rhombohedral In5P2AsSb2 in R3m | r²SCAN+D4 (remark: doubtful: it includes the strain energy of another functional's geometry) | ΔE_f -0.26 eV per atom